thermal atomic layer deposition of ruthenium on Ru(0001) from (ethylbenzene)(1,3-cyclohexadiene)ruthenium and then CH<sub>3</sub>OH, doses: 10 Pa for 2 s then 100 Pa for 10 s, with 5 s purges, PhEt: ethylbenzene, chd: 1,3-cyclohexadiene | a mean-field microkinetic model on RPBE//rev-vdW-DF2 (worse than guessing on published processes) (remark: this model missed its lab check; the model has no sink for the precursor's carbon, so any that stays limits growth; no growth of Ru; that may be false, as this functional puts deposition too far uphill) | net number of Ru atoms deposited per unit area per cycle at 100 °C: 0.00 atoms/nm² | net number of Ru atoms deposited per unit area per cycle at 200 °C: 0.00 atoms/nm² | net number of Ru atoms deposited per unit area per cycle at 300 °C: 0.00 atoms/nm² | net number of Ru atoms deposited per unit area per cycle at 400 °C: 0.00 atoms/nm²